First-principles data

- Nb₅Sn intermetallic (#65): HSE06 formation enthalpy -0.17 eV per atom
- MgPo (F-43m): r²SCAN hole conductivity effective mass (directional harmonic mean) 0.299 mₑ, Hill shear modulus 11.45 GPa, Young's modulus E in the Hill approximation 30.72 GPa, elastic constant C11 41.47 GPa, elastic constant C12 27.60 GPa
- MnNi₅Ga₆ intermetallic (#71): r²SCAN (remark: not the ground state; doubtful: it relaxed to a cell whose proportions differ from the given one's by over 8%) average volume per atom 12.3 Å3/atom
- CeLi₂In intermetallic (#123): PBEsol Debye temperature (elastic) 262.1 K
- K2CP2 (I4/mmm): SevenNet-0 (machine-learned potential) formation enthalpy -0.17 eV per atom
- PbSO₃ (#11): TPSS conduction-band effective mass 0.64 mₑ
- magnesium zinc arsenide (Mg₂ZnAs₂) (#72): HSE06 (remark: doubtful: it includes the strain energy of another functional's geometry) formation enthalpy -0.52 eV per atom
- In₃Al₃As₅Sb (#156): MS-B86bl calculated band gap 0.00 eV
- strontium nickel oxide (Sr₂NiO₄) (#139), no spin: r²SCAN D(E) averaged from about 0.4 eV below to about 0.4 eV above EF 0.959 states/eV per atom
- Hf2TiPd4P4 (Pm): r²SCAN distance from titanium to the closest atom in its first coordination shell 2.454 Å, longest Ti–X distance (X = first-shell neighbor) 3.049 Å
- Sc₅FeAg₄ intermetallic (#123): MS1 formation enthalpy -0.34 eV per atom
- Cu₂HgSnS₂Se₂ (#42): r2SCAN0 calculated band gap 1.42 eV